Relaxed structures from a DFT study of these cases:
- the reaction Li* + PEt3(g) → Li(PEt3)* at a top Li atom (originally bonded to 5 F) on LiF(100)
- the reaction Li(PEt3)* + F* → Li vacancy + LiF(PEt3)(g) at a top Li atom (originally bonded to 5 F) on LiF(100)
- the reaction Li* + F* → Li vacancy + LiF(g) at a top Li atom (originally bonded to 5 F) on LiF(100)
- the reaction Li* + F* + PEt3(g) → Li vacancy + LiF(PEt3)(g) at a top Li atom (originally bonded to 5 F) on LiF(100)
- the etch reaction LiF(s) + PEt3(g) → LiF(PEt3)(g) of bulk LiF (Fm-3m)
- a top Li atom (originally bonded to 5 F) carrying 1 PEt3 on LiF(100)

They can include metastable forms and reference structures, such as a clean host or a free molecule. Learned potentials proposed many of the starting structures, and made any amorphous part.

A slab (C6F75H15Li75P), relaxed in r2SCAN+rVV10 with the first 60 atoms held:
172
Lattice="11.5842 0 0 -5.4514 10.2214 0 0 0 27.5" pbc="T T F"
F 0 0 6
F 2.726 0.682 6
F 5.452 1.363 6
F 8.177 2.044 6
F -0.681 2.726 6
F 2.045 3.407 6
F 4.77 4.088 6
F 7.496 4.77 6
F -1.363 5.451 6
F 1.363 6.133 6
F 4.089 6.814 6
F 6.814 7.496 6
F -2.044 8.177 6
F 0.682 8.859 6
F 3.407 9.54 6
Li 7.155 0.34 6.057
Li 9.881 1.022 6.057
Li 1.022 1.703 6.057
Li 3.748 2.385 6.057
Li 6.473 3.066 6.057
Li 9.199 3.748 6.058
Li 0.341 4.429 6.057
Li 3.066 5.111 6.057
Li 5.792 5.792 6.057
Li -3.066 6.473 6.057
Li -0.341 7.155 6.058
Li 2.385 7.836 6.057
Li 5.111 8.518 6.057
Li -3.748 9.199 6.057
Li -1.022 9.881 6.058
Li 0 0 7.998
F 7.155 0.341 8.009
Li 2.725 0.681 7.998
F 9.881 1.022 8.008
Li 5.451 1.363 7.999
F 1.023 1.704 8.008
Li 8.177 2.044 7.998
F 3.748 2.385 8.009
Li -0.682 2.725 7.998
F 6.474 3.067 8.008
Li 2.044 3.407 7.998
F 9.2 3.748 8.008
Li 4.77 4.088 7.998
F 0.341 4.429 8.008
Li 7.495 4.77 7.998
F 3.067 5.111 8.009
Li -1.363 5.451 7.998
F 5.793 5.792 8.008
Li 1.363 6.133 7.998
F -3.066 6.474 8.008
Li 4.088 6.814 7.998
F -0.34 7.155 8.008
Li 6.814 7.495 7.998
F 2.385 7.837 8.009
Li -2.045 8.177 7.998
F 5.111 8.518 8.008
Li 0.681 8.858 7.998
F -3.747 9.199 8.008
Li 3.407 9.54 7.998
F -1.022 9.881 8.008
F 0 0.001 9.993
Li 7.154 0.341 9.992
F 2.726 0.681 9.993
Li 9.881 1.022 9.992
F 5.452 1.363 9.993
Li 1.023 1.703 9.991
F 8.178 2.044 9.993
Li 3.75 2.387 9.994
F -0.68 2.725 9.993
Li 6.473 3.068 9.995
F 2.044 3.407 9.993
Li 9.198 3.749 9.994
F 4.771 4.089 9.996
Li 0.341 4.429 9.992
F 7.495 4.77 9.996
Li 3.069 5.111 9.995
F -1.362 5.452 9.993
Li 5.793 5.792 10
F 1.362 6.133 9.993
Li -3.069 6.473 9.993
F 4.089 6.814 9.995
Li -0.341 7.155 9.992
F 6.814 7.495 9.994
Li 2.386 7.835 9.994
F -2.044 8.177 9.993
Li 5.112 8.516 9.994
F 0.68 8.86 9.993
Li -3.749 9.197 9.994
F 3.407 9.541 9.994
Li -1.023 9.882 9.993
Li 0 0 11.986
F 7.155 0.341 11.981
Li 2.726 0.681 11.985
F 9.88 1.022 11.979
Li 5.452 1.365 11.99
F 1.021 1.703 11.978
Li 8.176 2.045 11.987
F 3.745 2.38 11.975
Li -0.68 2.725 11.984
F 6.475 3.061 11.981
Li 2.045 3.407 11.984
F 9.203 3.744 11.973
Li 4.779 4.099 12.001
F 0.341 4.429 11.978
Li 7.483 4.776 12
F 3.062 5.109 11.977
Li -1.363 5.451 11.984
F 5.793 5.792 11.992
Li 1.365 6.133 11.986
F -3.062 6.477 11.977
Li 4.1 6.806 11.999
F -0.34 7.156 11.98
Li 6.806 7.484 12
F 2.38 7.84 11.974
Li -2.044 8.178 11.986
F 5.111 8.523 11.976
Li 0.68 8.86 11.985
F -3.745 9.203 11.977
Li 3.407 9.54 11.985
F -1.022 9.88 11.98
Li 7.156 0.343 13.931
Li 9.88 1.021 13.928
Li 1.02 1.705 13.926
Li 3.743 2.383 13.917
Li 6.477 3.073 13.933
Li 9.204 3.742 13.911
Li 0.343 4.43 13.926
Li 3.072 5.106 13.921
Li -3.072 6.48 13.911
Li -0.34 7.154 13.929
Li 2.38 7.844 13.912
Li 5.11 8.513 13.916
Li -3.747 9.205 13.917
Li -1.02 9.88 13.929
F -0.002 0.004 13.997
F 2.725 0.681 13.992
F 5.451 1.358 13.996
F 8.18 2.041 13.997
F -0.683 2.726 13.992
F 2.039 3.405 13.994
F 4.753 4.063 13.976
F 7.523 4.756 13.975
F -1.358 5.451 13.987
F 1.362 6.133 13.995
F 4.066 6.831 13.967
F 6.829 7.523 13.983
F -2.041 8.177 14
F 0.682 8.858 13.994
F 3.407 9.542 13.998
Li 5.787 5.782 14.092
H -2.811 5.46 16.159
H 3.045 6.719 16.243
H 5.575 2.953 16.354
H 7.248 3.262 16.811
P 5.886 5.944 16.795
H -4.008 7.641 16.779
C 6.23 3.177 17.198
C -2.893 5.833 17.182
H 4.914 8.092 17.218
C 3.231 6.744 17.318
H -1.975 6.378 17.411
C 7.465 6.722 17.364
C 4.687 7.093 17.607
H 2.962 5.765 17.722
H 8.651 4.964 17.842
H 2.555 7.476 17.764
H 6.203 2.322 17.878
C 5.778 4.459 17.898
H 4.732 4.359 18.2
H 7.364 7.018 18.415
H 4.878 7.124 18.686
H 6.353 4.639 18.813

A slab (C6F75H15Li75P), relaxed in r2SCAN+rVV10 with the first 60 atoms held:
172
Lattice="11.5842 0 0 -5.4514 10.2214 0 0 0 27.5" pbc="T T F"
F 0 0 6
F 2.726 0.682 6
F 5.452 1.363 6
F 8.177 2.044 6
F -0.681 2.726 6
F 2.045 3.407 6
F 4.77 4.088 6
F 7.496 4.77 6
F -1.363 5.451 6
F 1.363 6.133 6
F 4.089 6.814 6
F 6.814 7.496 6
F -2.044 8.177 6
F 0.682 8.859 6
F 3.407 9.54 6
Li 7.155 0.34 6.057
Li 9.881 1.022 6.057
Li 1.022 1.703 6.057
Li 3.748 2.385 6.057
Li 6.473 3.066 6.057
Li 9.199 3.748 6.058
Li 0.341 4.429 6.057
Li 3.066 5.111 6.057
Li 5.792 5.792 6.057
Li -3.066 6.473 6.057
Li -0.341 7.155 6.058
Li 2.385 7.836 6.057
Li 5.111 8.518 6.057
Li -3.748 9.199 6.057
Li -1.022 9.881 6.058
Li 0 0 7.998
F 7.155 0.341 8.009
Li 2.725 0.681 7.998
F 9.881 1.022 8.008
Li 5.451 1.363 7.999
F 1.023 1.704 8.008
Li 8.177 2.044 7.998
F 3.748 2.385 8.009
Li -0.682 2.725 7.998
F 6.474 3.067 8.008
Li 2.044 3.407 7.998
F 9.2 3.748 8.008
Li 4.77 4.088 7.998
F 0.341 4.429 8.008
Li 7.495 4.77 7.998
F 3.067 5.111 8.009
Li -1.363 5.451 7.998
F 5.793 5.792 8.008
Li 1.363 6.133 7.998
F -3.066 6.474 8.008
Li 4.088 6.814 7.998
F -0.34 7.155 8.008
Li 6.814 7.495 7.998
F 2.385 7.837 8.009
Li -2.045 8.177 7.998
F 5.111 8.518 8.008
Li 0.681 8.858 7.998
F -3.747 9.199 8.008
Li 3.407 9.54 7.998
F -1.022 9.881 8.008
F 0 0.001 9.993
Li 7.156 0.341 9.992
F 2.726 0.682 9.992
Li 9.881 1.022 9.992
F 5.452 1.362 9.993
Li 1.022 1.704 9.992
F 8.178 2.044 9.994
Li 3.749 2.387 9.993
F -0.681 2.725 9.994
Li 6.474 3.069 9.994
F 2.043 3.407 9.993
Li 9.197 3.749 9.995
F 4.77 4.089 9.995
Li 0.341 4.429 9.993
F 7.496 4.77 9.996
Li 3.068 5.111 9.994
F -1.362 5.451 9.994
Li 5.792 5.792 10.001
F 1.362 6.132 9.993
Li -3.068 6.472 9.994
F 4.089 6.814 9.995
Li -0.341 7.154 9.992
F 6.814 7.495 9.995
Li 2.387 7.835 9.994
F -2.043 8.177 9.993
Li 5.111 8.516 9.994
F 0.681 8.859 9.993
Li -3.749 9.197 9.993
F 3.407 9.541 9.993
Li -1.022 9.881 9.992
Li 0.001 0 11.986
F 7.156 0.34 11.979
Li 2.727 0.682 11.982
F 9.881 1.022 11.981
Li 5.452 1.365 11.984
F 1.021 1.704 11.98
Li 8.177 2.046 11.988
F 3.745 2.38 11.974
Li -0.681 2.725 11.987
F 6.474 3.062 11.978
Li 2.046 3.408 11.987
F 9.203 3.745 11.976
Li 4.777 4.099 11.998
F 0.34 4.429 11.981
Li 7.484 4.776 12.001
F 3.061 5.11 11.977
Li -1.365 5.451 11.988
F 5.791 5.791 11.991
Li 1.363 6.133 11.986
F -3.061 6.475 11.978
Li 4.1 6.807 11.999
F -0.341 7.154 11.98
Li 6.807 7.483 11.997
F 2.381 7.839 11.975
Li -2.044 8.176 11.985
F 5.109 8.523 11.977
Li 0.681 8.859 11.985
F -3.744 9.205 11.973
Li 3.407 9.539 11.986
F -1.021 9.88 11.978
Li 7.153 0.345 13.925
Li 9.881 1.02 13.929
Li 1.024 1.707 13.928
Li 3.748 2.378 13.916
Li 6.471 3.071 13.93
Li 9.2 3.745 13.92
Li 0.34 4.43 13.929
Li 3.07 5.112 13.919
Li -3.074 6.479 13.923
Li -0.344 7.153 13.929
Li 2.378 7.838 13.913
Li 5.113 8.515 13.917
Li -3.739 9.205 13.908
Li -1.018 9.878 13.925
F 0.002 0.004 13.997
F 2.726 0.681 13.99
F 5.452 1.357 13.993
F 8.178 2.04 13.996
F -0.682 2.727 13.996
F 2.042 3.406 13.998
F 4.753 4.063 13.974
F 7.518 4.755 13.978
F -1.361 5.452 13.998
F 1.358 6.131 13.997
F 4.058 6.831 13.978
F 6.833 7.522 13.97
F -2.04 8.181 13.996
F 0.683 8.857 13.992
F 3.407 9.542 13.999
Li 5.793 5.775 14.085
H -2.959 5.743 16.308
H 6.207 8.46 16.325
H 4.483 8.191 16.385
H 4.001 3.696 16.563
P 5.667 6.158 16.739
C 5.419 7.984 16.916
H -3.19 7.364 16.971
C -3.165 6.301 17.224
H 3.361 5.982 17.373
C 4.136 3.978 17.609
C 4.268 5.494 17.746
C 7.106 5.837 17.852
H -2.324 6.144 17.902
H 5.027 3.465 17.976
H 7.137 4.757 18.019
H 3.284 3.603 18.178
C 5.372 8.584 18.317
H 5.173 9.657 18.266
H 4.375 5.779 18.798
H 6.947 6.302 18.83
H 6.319 8.454 18.842
H 4.587 8.132 18.925

A slab (C6F75H15Li75P), relaxed in r2SCAN+rVV10 with the first 60 atoms held:
172
Lattice="11.5842 0 0 -5.4514 10.2214 0 0 0 27.5" pbc="T T F"
F 0 0 6
F 2.726 0.682 6
F 5.452 1.363 6
F 8.177 2.044 6
F -0.681 2.726 6
F 2.045 3.407 6
F 4.77 4.088 6
F 7.496 4.77 6
F -1.363 5.451 6
F 1.363 6.133 6
F 4.089 6.814 6
F 6.814 7.496 6
F -2.044 8.177 6
F 0.682 8.859 6
F 3.407 9.54 6
Li 7.155 0.34 6.057
Li 9.881 1.022 6.057
Li 1.022 1.703 6.057
Li 3.748 2.385 6.057
Li 6.473 3.066 6.057
Li 9.199 3.748 6.057
Li 0.341 4.429 6.057
Li 3.066 5.111 6.057
Li 5.792 5.792 6.057
Li -3.066 6.473 6.057
Li -0.341 7.155 6.058
Li 2.385 7.836 6.057
Li 5.111 8.518 6.057
Li -3.748 9.199 6.057
Li -1.022 9.881 6.057
Li 0 0 7.998
F 7.155 0.341 8.009
Li 2.725 0.681 7.998
F 9.881 1.022 8.008
Li 5.451 1.363 7.999
F 1.023 1.704 8.008
Li 8.177 2.044 7.998
F 3.748 2.385 8.009
Li -0.682 2.725 7.998
F 6.474 3.067 8.008
Li 2.044 3.407 7.998
F 9.2 3.748 8.008
Li 4.77 4.088 7.998
F 0.341 4.429 8.008
Li 7.495 4.77 7.998
F 3.067 5.111 8.009
Li -1.363 5.451 7.998
F 5.793 5.792 8.008
Li 1.363 6.133 7.998
F -3.066 6.474 8.008
Li 4.088 6.814 7.998
F -0.34 7.155 8.008
Li 6.814 7.495 7.998
F 2.385 7.837 8.009
Li -2.045 8.177 7.998
F 5.111 8.518 8.008
Li 0.681 8.858 7.998
F -3.747 9.199 8.008
Li 3.407 9.54 7.998
F -1.022 9.881 8.008
F 0 0.002 9.992
Li 7.155 0.342 9.993
F 2.727 0.683 9.993
Li 9.88 1.023 9.992
F 5.452 1.363 9.995
Li 1.023 1.703 9.992
F 8.177 2.044 9.995
Li 3.75 2.388 9.995
F -0.681 2.725 9.995
Li 6.473 3.069 9.995
F 2.044 3.406 9.993
Li 9.196 3.749 9.995
F 4.771 4.088 9.995
Li 0.341 4.429 9.992
F 7.496 4.769 9.995
Li 3.069 5.11 9.993
F -1.362 5.451 9.993
Li 5.793 5.791 9.999
F 1.362 6.132 9.993
Li -3.068 6.472 9.993
F 4.089 6.814 9.993
Li -0.341 7.155 9.992
F 6.815 7.496 9.993
Li 2.387 7.836 9.993
F -2.043 8.178 9.993
Li 5.111 8.517 9.992
F 0.68 8.86 9.993
Li -3.748 9.198 9.994
F 3.406 9.542 9.992
Li -1.023 9.882 9.992
Li 0.002 0 11.984
F 7.156 0.341 11.982
Li 2.727 0.682 11.987
F 9.881 1.022 11.982
Li 5.451 1.366 11.99
F 1.022 1.703 11.982
Li 8.177 2.048 11.99
F 3.747 2.384 11.982
Li -0.682 2.726 11.988
F 6.474 3.064 11.983
Li 2.046 3.405 11.985
F 9.201 3.747 11.98
Li 4.782 4.104 12.003
F 0.341 4.428 11.979
Li 7.479 4.778 12.001
F 3.063 5.106 11.973
Li -1.363 5.449 11.985
F 5.794 5.79 11.983
Li 1.365 6.134 11.984
F -3.061 6.472 11.974
Li 4.104 6.804 11.991
F -0.34 7.155 11.979
Li 6.807 7.481 11.992
F 2.38 7.841 11.973
Li -2.046 8.177 11.986
F 5.109 8.526 11.969
Li 0.68 8.859 11.985
F -3.745 9.206 11.974
Li 3.406 9.54 11.982
F -1.021 9.881 11.981
Li 7.154 0.345 13.928
Li 9.88 1.022 13.928
Li 1.022 1.705 13.93
Li 3.749 2.385 13.928
Li 6.472 3.076 13.932
Li 9.199 3.748 13.928
Li 0.341 4.429 13.926
Li 3.075 5.104 13.905
Li -3.073 6.464 13.907
F 4.071 6.826 13.95
Li -0.34 7.153 13.926
Li 2.382 7.845 13.913
Li 5.115 8.51 13.896
Li -3.75 9.204 13.921
Li -1.022 9.881 13.929
F 11.581 0.001 14.003
F 2.725 0.68 13.998
F 5.452 1.36 13.997
F 8.178 2.042 13.997
F -0.681 2.726 13.996
F 2.042 3.407 13.997
F 4.76 4.076 13.998
F 7.511 4.764 13.995
F -1.36 5.453 13.994
F 1.364 6.129 13.99
F 6.825 7.519 13.956
F -2.041 8.175 13.991
F 0.683 8.858 13.998
F 3.409 9.54 14.003
Li 5.795 5.801 14.12
H 2.84 6.739 16.056
H -3.376 7.805 16.152
H 4.688 8.498 16.467
P 5.632 6.321 16.892
H 2.321 8.172 16.947
H -4.472 8.954 16.915
C 2.974 7.297 16.984
C -3.788 8.123 17.109
C 4.431 7.707 17.178
H 4.075 4.655 17.619
H -2.965 8.51 17.714
H 2.625 6.66 17.799
C 7.092 6.972 17.825
H 5.712 4.193 17.98
H 7.785 6.135 17.96
C 5.006 5.025 18.059
H 4.581 8.132 18.177
H 6.774 7.29 18.822
C 4.793 5.406 19.52
H 4.122 6.26 19.622
H 5.733 5.663 20.01
H 4.353 4.575 20.076

A slab (C6F75H15Li75P), relaxed in r2SCAN+rVV10 with the first 60 atoms held:
172
Lattice="11.5842 0 0 -5.4514 10.2214 0 0 0 27.5" pbc="T T F"
F 0 0 6
F 2.726 0.682 6
F 5.452 1.363 6
F 8.177 2.044 6
F -0.681 2.726 6
F 2.045 3.407 6
F 4.77 4.088 6
F 7.496 4.77 6
F -1.363 5.451 6
F 1.363 6.133 6
F 4.089 6.814 6
F 6.814 7.496 6
F -2.044 8.177 6
F 0.682 8.859 6
F 3.407 9.54 6
Li 7.155 0.34 6.057
Li 9.881 1.022 6.057
Li 1.022 1.703 6.057
Li 3.748 2.385 6.057
Li 6.473 3.066 6.057
Li 9.199 3.748 6.058
Li 0.341 4.429 6.057
Li 3.066 5.111 6.057
Li 5.792 5.792 6.057
Li -3.066 6.473 6.057
Li -0.341 7.155 6.058
Li 2.385 7.836 6.057
Li 5.111 8.518 6.057
Li -3.748 9.199 6.057
Li -1.022 9.881 6.058
Li 0 0 7.998
F 7.155 0.341 8.009
Li 2.725 0.681 7.998
F 9.881 1.022 8.008
Li 5.451 1.363 7.999
F 1.023 1.704 8.008
Li 8.177 2.044 7.998
F 3.748 2.385 8.009
Li -0.682 2.725 7.998
F 6.474 3.067 8.008
Li 2.044 3.407 7.998
F 9.2 3.748 8.008
Li 4.77 4.088 7.998
F 0.341 4.429 8.008
Li 7.495 4.77 7.998
F 3.067 5.111 8.009
Li -1.363 5.451 7.998
F 5.793 5.792 8.008
Li 1.363 6.133 7.998
F -3.066 6.474 8.008
Li 4.088 6.814 7.998
F -0.34 7.155 8.008
Li 6.814 7.495 7.998
F 2.385 7.837 8.009
Li -2.045 8.177 7.998
F 5.111 8.518 8.008
Li 0.681 8.858 7.998
F -3.747 9.199 8.008
Li 3.407 9.54 7.998
F -1.022 9.881 8.008
F 0 0.001 9.993
Li 7.156 0.341 9.992
F 2.726 0.681 9.991
Li 9.88 1.022 9.992
F 5.453 1.362 9.992
Li 1.023 1.703 9.991
F 8.178 2.044 9.993
Li 3.75 2.387 9.993
F -0.68 2.726 9.993
Li 6.474 3.068 9.994
F 2.044 3.407 9.993
Li 9.198 3.748 9.994
F 4.771 4.089 9.996
Li 0.341 4.43 9.992
F 7.495 4.77 9.996
Li 3.069 5.112 9.993
F -1.362 5.451 9.994
Li 5.793 5.792 10
F 1.362 6.133 9.992
Li -3.068 6.473 9.995
F 4.089 6.814 9.995
Li -0.341 7.154 9.992
F 6.814 7.495 9.995
Li 2.386 7.835 9.993
F -2.044 8.177 9.993
Li 5.112 8.516 9.994
F 0.681 8.859 9.992
Li -3.75 9.197 9.993
F 3.407 9.541 9.994
Li -1.023 9.881 9.992
Li 0.001 0.001 11.987
F 7.157 0.341 11.981
Li 2.725 0.679 11.984
F 9.881 1.023 11.98
Li 5.453 1.364 11.986
F 1.021 1.705 11.979
Li 8.178 2.046 11.989
F 3.745 2.379 11.972
Li -0.681 2.726 11.986
F 6.476 3.061 11.978
Li 2.045 3.408 11.984
F 9.204 3.745 11.976
Li 4.779 4.099 11.997
F 0.341 4.429 11.98
Li 7.486 4.776 12
F 3.06 5.11 11.976
Li -1.364 5.451 11.988
F 5.793 5.793 11.993
Li 1.363 6.133 11.986
F -3.061 6.474 11.978
Li 4.099 6.809 11.998
F -0.34 7.155 11.978
Li 6.81 7.485 11.999
F 2.38 7.84 11.973
Li -2.045 8.176 11.987
F 5.109 8.524 11.976
Li 0.68 8.86 11.985
F -3.745 9.204 11.974
Li 3.408 9.54 11.986
F -1.021 9.88 11.977
Li 7.156 0.344 13.93
Li 9.882 1.021 13.93
Li 1.02 1.705 13.927
Li 3.747 2.378 13.909
Li 6.47 3.071 13.926
Li 9.202 3.747 13.922
Li 0.341 4.43 13.928
Li 3.069 5.113 13.915
Li -3.072 6.473 13.926
Li -0.342 7.153 13.927
Li 2.38 7.842 13.913
Li 5.118 8.514 13.915
Li -3.744 9.201 13.918
Li -1.019 9.88 13.927
F -0.001 0.005 13.996
F 2.726 0.681 13.99
F 5.452 1.357 13.995
F 8.178 2.042 14
F -0.681 2.726 13.994
F 2.042 3.405 13.998
F 4.755 4.058 13.966
F 7.519 4.756 13.981
F -1.358 5.452 13.996
F 1.359 6.133 13.999
F 4.054 6.835 13.97
F 6.83 7.523 13.969
F -2.038 8.179 13.992
F 0.683 8.858 13.994
F 3.408 9.542 14.004
Li 5.808 5.791 14.072
H 3.621 4.311 16.251
H 7.3 3.696 16.622
H 2.956 5.892 16.579
H 4.541 8.153 16.56
P 5.348 5.913 16.692
C 3.673 5.15 16.952
H 6.154 8.085 17.221
C 5.156 7.644 17.311
H 5.86 3.07 17.419
C 6.75 3.686 17.566
C 6.383 5.109 17.989
H 7.289 5.716 18.081
H 7.372 3.194 18.317
H 2.254 4.268 18.325
C 3.272 4.663 18.342
H 3.925 3.857 18.682
C 4.587 7.899 18.703
H 3.539 7.605 18.763
H 5.895 5.111 18.967
H 4.64 8.962 18.95
H 3.311 5.454 19.089
H 5.135 7.354 19.473

A molecule (C6FH15LiP), relaxed in r2SCAN+rVV10:
24
C6FH15LiP
Li 1.931 2.35 0.456
F 2.169 3.142 -0.92
P 0.459 0.307 0.476
C -0.547 0.645 -1.028
C 0.32 0.856 -2.268
C 1.296 -1.29 0.087
C 0.425 -2.424 -0.442
C -0.818 -0.188 1.708
C -1.638 0.996 2.21
H -1.115 1.556 -0.819
H -1.275 -0.161 -1.168
H -0.305 1.122 -3.123
H 1.041 1.662 -2.102
H 0.864 -0.053 -2.532
H 2.088 -1.052 -0.628
H 1.807 -1.593 1.006
H -0.352 -2.706 0.269
H 1.031 -3.312 -0.634
H -0.061 -2.151 -1.38
H -1.474 -0.945 1.268
H -0.292 -0.665 2.54
H -1 1.755 2.667
H -2.19 1.472 1.398
H -2.365 0.676 2.958

A molecule (C6FH15LiP), relaxed in r2SCAN+rVV10:
24
C6FH15LiP
Li 1.784 -1.237 -1.613
F 1.118 -0.642 -2.953
P 0.519 -0.073 0.185
C -1.122 -0.039 -0.658
C -1.55 -1.379 -1.249
C 0.973 1.713 0.158
C 1.593 2.145 -1.168
C 0.076 -0.278 1.962
C -0.617 -1.599 2.278
H -1.863 0.357 0.047
H -1.016 0.684 -1.47
H -1.556 -2.178 -0.504
H -0.869 -1.648 -2.057
H -2.557 -1.31 -1.666
H 0.071 2.294 0.379
H 1.67 1.885 0.984
H 1.724 3.228 -1.199
H 0.987 1.839 -2.021
H 2.573 1.686 -1.308
H -0.556 0.565 2.259
H 1.007 -0.193 2.531
H -0.784 -1.703 3.351
H -0.019 -2.452 1.948
H -1.588 -1.665 1.786
